When Cs$_2$InBiBr$_4$Cl$_2$ (I4/mmm) is calculated with DFT (r2SCAN) (remark: doubtful: it includes the strain energy of another functional's geometry), the energy of mixing from Cs2InBiCl6 and Cs2InBiBr6 in the Fm-3m structure is 1.497 meV/atom.

When Cs$_2$InBiBr$_5$Cl (I4mm) is calculated with DFT-PBE (remark: doubtful: the cell and its end members may not have kept one structure), the energy of mixing from Cs2InBiCl6 and Cs2InBiBr6 in the Fm-3m structure is 1.093 meV/atom.